Calculations on an isolated pair of neutral S and Kr atoms (lowest electronic state found, relative to the separate atoms) with scalar-relativistic r2SCAN (remark: not checked against measurements) yield an interaction energy (0.5 Å apart) of 1156.1 eV, an interaction energy (0.6 Å apart) of 647.5 eV, an interaction energy (0.7 Å apart) of 395.2 eV, an interaction energy (0.8 Å apart) of 258.9 eV, an interaction energy (0.9 Å apart) of 174.4 eV and an interaction energy (1 Å apart) of 117.2 eV.
With harmonic transition-state theory on RPBE//rev-vdW-DF2, we obtain for chlorine transfer from adsorbed bis(cyclopentadienyl)scandium chloride to adsorbed AlI2 giving surface-bound ScCp2 and AlClI2 on Al3Sc(111) terminated by aluminum and scandium a log10 of the forward rate constant in s⁻¹ (200 °C, per site at unit coverages) of 6.6, a log10 of the forward rate constant in s⁻¹ (300 °C, per site at unit coverages) of 7.7, a log10 of the forward rate constant in s⁻¹ (400 °C, per site at unit coverages) of 8.4 and a log10 of the backward rate constant in s⁻¹ (300 °C, per site at unit coverages) of 11.4.
With r2SCAN, we obtain for an O atom (bonded to 3 Ga and 1 Zn; to 2 Ga and 1 Zn without the defect; 2.73 Å from the defect) at an O vacancy holding two H (charge 0; as two H on metals; the missing O was bonded to 2 In and 2 Zn; nearest metals In at 1.9 Å, In at 2.2 Å, Zn at 2.3 Å, Zn at 2.3 Å and Ga at 3.4 Å) in underdense amorphous InGaZnO4 of density 5.24 g/cm³ (remark: such values missed their lab check; a learned potential made the glass) a quadrupole coupling C_Q of ¹⁷O of 3.34 MHz and a field-gradient asymmetry η of 0.87.
Calculations on YZnSn2 (P4/nmm) (r2SCAN structure) with PBEsol + Boltzmann transport with a constant mean free path (remark: the same calculation in r2SCAN missed its lab check) yield an apparent carrier density from the size of the mean Hall coefficient at 295 K of 2.03 ×10²² cm⁻³ and a Hall mobility at 295 K per nm of mean free path of 2.04 cm²/(V s).